| formula | space group | case | theory | remark | result |
|---|---|---|---|---|---|
| the gas-phase dissociative ionization e⁻ + SeO2Cl2 → SeOCl2 + O⁺ + 2 e⁻ | - | - | ωB97M-V//ωB97X-D3(BJ) | not checked against measurements | thermochemical threshold energy at 0 K 15.92 eV |
| amorphous HfO2 with 6.7 OH per nm² | - | reaction [C4H10O3P]H* + Hf(NEtMe)4 → [C4H10O3P]Hf(NEtMe)3* + HNEtMe (Hf(NEtMe)4 = tetrakis(ethylmethylamido)hafnium) at a full inhibitor layer of butylphosphonic acid (bound by BuPO3H2 + OH* → PC4H10O3* + H2O; 3.3 per nm²), 1.19 nm² cell, gas at 10 Pa | transition-state theory on ωB97M-V//r2SCAN+rVV10 | not checked against measurements; one patch of a glass that a learned potential made; with estimated vibrations | Arrhenius activation energy of desorption of the gaseous product (250 °C) 0.58 eV; log10 of the rate constant of desorption of the gaseous product in s⁻¹ (250 °C) 10.9 |
| CuBe2 | Fd-3m | relaxed using the r2SCAN functional | hybrid DFT (HSE06) | - | ballistic conductance per area (across the (001) plane) 0.581 ×10¹⁵ S/m²; ballistic conductance per area (across the (110) plane) 0.569 ×10¹⁵ S/m²; ballistic conductance per area (across the (111) plane) 0.561 ×10¹⁵ S/m² |
| electron-attachment-induced fragmentation of vapor-phase TaClBr2 into TaClBr⁻ and neutral Br | - | - | CCSD(T)//ωB97X-D3(BJ) | not checked against measurements; a ground state's spin is unsure | thermochemical threshold energy at 0 K 2.36 eV |
| wurtzite ZnO with Ca on 8.33% of the cation sites | - | (0001) film at -1% biaxial strain, one quasi-random Zn44Ca4O48 cell | DFT-PBEsol | not checked against measurements | electromechanical coupling kt² 7.3 % |
| amorphous oxide with a metal composition of In:Ga:Zn = 4:2:3 | - | Zn atom (neighbours O at 1.94, 1.94 and 2.01 Å; H at 1.70 Å; nearest metal In at 2.97 Å; 1.7 Å from the defect) at interstitial H (charge -1; as H on metal; nearest metals Zn at 1.7 Å, Zn at 1.8 Å, In at 2.4 Å, In at 3.2 Å and Ga at 3.2 Å) | LAK ΔSCF on r2SCAN geometries | not checked against measurements; a learned potential made the glass; usually not the lowest form at this charge; includes a lasting rearrangement of the glass; without the cell's charged background, about 0.2 eV higher per unit of positive charge | core-level Zn 2p binding-energy shift (relative to its element's mean in the defect-free film) 0.15 eV |
| β-Si3N4 | P63/m | Si–H complex (Si_N–H_i), charge state -1, total spin 1/2, N site with CN = 3 (avg. N–Si 1.74 Å), point group ≈ C1 | r2SCAN on HSE06 geometries | this charge is never the stable one | net spin on all the H atoms 0.21 electrons; net spin on all the N atoms 0.22 electrons; net spin on all the Si atoms 0.57 electrons |
| gas-phase ion-pair formation e⁻ + LaCl2(OMe) → LaCl2⁺ + OCH3⁻ + e⁻ | - | - | ωB97M-V//ωB97X-D3(BJ) | not checked against measurements | thermochemical threshold energy at 0 K 9.43 eV |
| a-InGaZnO4 (low density, 5.24 g/cc) | - | O atom (bonded to 2 In and 1 Zn; 3.89 Å from the defect) at interstitial H (charge +1; as a hydroxyl; nearest metals Zn at 2.7 Å, Zn at 2.7 Å, Zn at 2.7 Å, Zn at 3.5 Å and In at 3.8 Å) | DFT (r2SCAN) | not checked against measurements; a learned potential made the glass; without the cell's charged background, about 0.2 eV higher per unit of positive charge; with the core hole its sign may differ | initial-state O 1s binding-energy shift (relative to its element's mean in the defect-free film) -0.55 eV; initial-state O 1s binding-energy shift (relative to the same atom without the defect) 0.05 eV |
| cleavage of chlorine from surface-bound SiH2Cl, with SiH2 and Cl both staying adsorbed, on TaSi2(10-12) terminated by silicon | - | - | optB88-vdW//rev-vdW-DF2 | the same calculation in rev-vdW-DF2 missed its lab check | activation barrier from the adsorbed reactant 0.16 eV |
| antiparallel bilayer of WSe2 midway between AbA BaB and AbA CbC stacking | - | site letters run upward through the stack, cations lowercase and anions uppercase | optB86b-vdW | not checked against measurements; sensitive to the choice of valence shells | energy relative to AbA BaB stacking 25.50 meV per unit cell; interlayer spacing between the facing atomic planes 3.342 Å |
| VO(OH)2–OVO(OH)2 molecule in water | - | starting structure, before any attack on the bond at the dash | ωB97M-V/SMD//B3LYP-D4 | - | V-O Wiberg bond order (bond to the leaving group) 0.85; intrinsic atomic orbital charge on the central V 1.51 e; intrinsic atomic orbital charge on the leaving O -0.74 e; HOMO energy -11.368 eV; LUMO energy (may be a diffuse state) -0.835 eV |
| [SbF3(OH)2]²⁻(aq) | - | singlet complex with a distorted square-pyramidal structure | ωB97M-V/SMD//B3LYP-D4 with no outer waters | - | lowest Wiberg bond order from Sb to F 0.31; highest Wiberg bond order from Sb to F 0.37; lowest Wiberg bond order from Sb to hydroxide 0.52; highest Wiberg bond order from Sb to hydroxide 0.62 |
| Pt | Fm-3m | interstitial B, preferred site, B with 6 Pt nearest neighbors, B2H6 as B source and H2 as by-product | r2SCAN+rVV10 on rescaled r2SCAN geometries | the same calculation in r2SCAN missed its lab check on heats of solution; run without spin, though r2SCAN would give the crystal moments | solution energy (without zero-point energy) -0.24 eV; solution energy (with zero-point energy from r2SCAN) -0.57 eV |
| Si substituting for Ga at the 180° domain wall on (21-30) in wurtzite GaN | - | array of kinks spaced 2.5 cells apart on an IDB*, wall moves as the kinks move, defect of charge +1, wall area 87 Å²/defect | r2SCAN on r2SCAN+rVV10 geometries | not checked against measurements | barrier for the same area of wall without the defect 1.135 eV |
| amorphous SiO2 with 4.1 OH per nm² | - | reaction Al(iBu)3 → AlC8H18* + C4H9* (Al(iBu)3 = triisobutylaluminium), 1.45 nm² cell, gas at 10 Pa | transition-state theory on HSE06-D3(BJ)//r2SCAN+rVV10 | r2SCAN+rVV10 missed its lab check on sticking probabilities; one patch of a glass that a learned potential made; the product can fall back, so it assumes a further step that takes 1 s; the slab has a lower form; with estimated vibrations | log10 of the net rate per site in s⁻¹, ignoring competing reactions (150 °C) -2.5; log10 of the net rate per site in s⁻¹, ignoring competing reactions (250 °C) -0.9; log10 of the net rate per site in s⁻¹, ignoring competing reactions (350 °C) -1.4; log10 of the net rate per site in s⁻¹, ignoring competing reactions (450 °C) -2.4 |
| hydroxylated α-Al2O3(0001) surface with 15.3 bridging OH groups per nm² | - | C atom (bonded to H and 2 C; one of 5 alike) of intact adsorbed MgCp2, surface concentration Γ = 0.73 nm⁻² | r2SCAN+rVV10 | partly dissociated, with a bond stretched by over 18% | bond length C-H 1.08 Å; shortest bond length C-C 1.39 Å; longest bond length C-C 1.43 Å; height above the adsorbate-free surface's top heavy atom 2.8 Å |
| substitutional nitrogen impurity (N_O) in an amorphous oxide of In and Zn in the atomic ratio 2:1 | - | at an O site with original In–O bond lengths of 2.13, 2.17, 2.18 and 2.24 Å | DD-PBE0 | a learned potential made the glass; not checked against measurements, and a related check on crystals missed; one site in one model | transition level below conduction band (+1/-1) 0.42 eV; transition level above valence band (+1/-1) 2.04 eV |
| Ti_6 on TiN(111) with the next N plane completely substituted by O | - | no chemical reaction with the support | RPBE | the same calculation in r2SCAN+rVV10 missed its lab check; its magnetic state differs between methods; an idealized termination | energy of the heaped or upright form less the flat-lying form 0.00 eV |
| amorphous oxide with a metal composition of In:Ga:Zn = 1:2:1 | - | O atom (bonded to 2 In and 1 Ga; 3.82 Å from the defect) at interstitial H (charge -1; as a hydroxyl; nearest metals In at 2.6 Å, Ga at 2.6 Å, In at 2.6 Å, Ga at 2.9 Å and Ga at 3.3 Å) | LAK on r2SCAN geometries | such values missed their lab check; a learned potential made the glass; metals trap two of the electrons, and in HSE06 such forms are almost never as stable as charge +1; includes a lasting rearrangement of the glass | quadrupole coupling C_Q of ¹⁷O 4.51 MHz |
| gaseous Mo(iPrCp)2 | - | name: bis(isopropylcyclopentadienyl)molybdenum | binary-encounter-Bethe (BEB) theory on Hartree-Fock orbitals with an ωB97M-V threshold | not checked against measurements; Hartree-Fock's electronic state may differ from DFT's | total electron-impact ionization cross section at 8 eV 0.457 Å²; total electron-impact ionization cross section at 10 eV 1.83 Å²; total electron-impact ionization cross section at 12 eV 3.88 Å²; total electron-impact ionization cross section at 15 eV 7.74 Å²; total electron-impact ionization cross section at 20 eV 16.6 Å²; total electron-impact ionization cross section at 30 eV 29.7 Å² |
| 4H-SiC | - | Ti–vacancy complex (Ti_Si–Va_C), 4H polytype, charge +1, spin 1/2, on the hexagonal site of C and the quasi-cubic site of Si, about Cs symmetry, nucleus: Si with 4 C at 1.88 to 1.93 Å, 4.79 Å from the atom with the most spin | hybrid DFT (HSE06) | the isotropic part lacks core polarization | principal ²⁹Si hyperfine value (smallest in size) -17.8 MHz; principal ²⁹Si hyperfine value (middle in size) -18.4 MHz; principal ²⁹Si hyperfine value (largest in size) -27.7 MHz |
| Mo2N | I41/amd | randomly placed N vacancies, concentration 9% on the nitrogen sublattice, 3.1 per 100 sites overall | DFT-PBEsol | the perfect host distorts too; even the perfect host changes shape in PBEsol, so it may not keep this structure | shortest distance from N to the nearest N 2.76 Å; shortest distance from N to the nearest Mo 2.06 Å; shortest distance from Mo to the nearest Mo 2.64 Å |
| gas-phase dissociation GaMe2(OSiMe3)⁻ → GaMe2 + OSiMe3⁻ | - | - | ωB97M-V//ωB97X-D3(BJ) | not checked against measurements | dissociation energy at 0 K 2.09 eV |
| electron-impact dissociative attachment of SiF4(NH3) gas forming SiF3(NH3) and F⁻ | - | - | B2GP-PLYP-D3(BJ)//ωB97X-D3(BJ) | not checked against measurements | thermochemical threshold energy at 0 K 3.46 eV |
| amorphous MoO3 with 4.1 OH per nm² (a model of molybdenum's native oxide) | - | reaction O-[C3H9Si]* + MoO2Cl2 → O-MoOCl2(O[C3H9Si])* at a full inhibitor layer of (dimethylamino)trimethylsilane (bound by SiMe3(NMe2) + H* → SiC3H9* + C2H7N; 2.7 per nm²), 1.46 nm² cell, gas at 10 Pa | transition-state theory on r2SCAN+rVV10 | not checked against measurements; from a constrained structure, not a true saddle; one patch of a glass that a learned potential made; with estimated vibrations | log10 of the prefactor of the reaction from the adsorbed state in s⁻¹ (400 °C) 13.2; log10 of the rate constant of the reaction from the adsorbed state in s⁻¹ (400 °C) 5.9 |
| Ir | Fm-3m | free-standing 0.92 nm diameter [111] nanowire, 31 atoms in one repeat length | DFT (r2SCAN) | not checked against measurements; magnetic here, unlike the bulk, perhaps spuriously | excess energy over the bulk crystal (0 K) 1.315 eV/atom; excess energy per nominal surface area (0 K) 3.39 J/m² |
| monocation [VOCl(H2O)4]⁺ in water solution | - | distorted octahedral, S = 1/2 | ωB97M-V/SMD//B3LYP-D4 with no outer waters | - | intrinsic atomic orbital charge on V 1.36 e; intrinsic atomic orbital charge on the Cl ligand -0.58 e; mean intrinsic atomic orbital charge per water ligand 0.17 e; intrinsic atomic orbital charge on the oxo ligand -0.47 e; intrinsic atomic orbital charge on the most positive H 0.448 e; spin population on V 1.14 |
| clean Ge(100)-p(2×2) with buckled dimers | - | Si atom (in H8NSi3; bonded to 2 H and N, and to Ge of the surface) of reacted trisilylamine (split into H8NSi3 (on Ge) and H (on Ge)), surface concentration Γ = 0.78 nm⁻² | r2SCAN on r2SCAN+rVV10 geometries | other products may be lower | Bader charge of Si (ground state) 2.18 e; Bader charge of Si (with the core hole, counting its charge) 1.43 e; adsorbate's gain of Bader electrons with the core hole (which overstates the charge transfer) 0.74 |
| interstitial H near the a-Al2O3/a-In3GaZn2O8 interface | - | distance to interface 2 = 6.8 Å, in a-In3GaZn2O8, CN(O) = 1 at q = +1, CN(In) = 1 and CN(Zn) = 1 at q = -1, EF - E_VBM(a-In3GaZn2O8) = 0, μ referenced to H2 molecules | hybrid DFT (HSE06) | one site in one model; not checked against measurements | formation energy (charge +1) -3.57 eV; formation energy (charge -1) 3.45 eV |
| gaseous ZnH(NEt2) | - | name: (diethylamido)hydridozinc | ωB97M-V without VV10//ωB97X-D3(BJ) | not checked against measurements | mean static electronic polarizability 13.0 Å³ |
| single Pd atom on freestanding 1H-phase WSe2 monolayer with both Se atoms removed from each of two neighbouring columns | - | relaxed adsorbed position, 77 atoms per periodic cell of the sheet | r2SCAN+rVV10 | - | highest filled level relative to the vacuum (on the atom's side) -5.26 eV; lowest empty level relative to the vacuum (on the atom's side) -4.40 eV |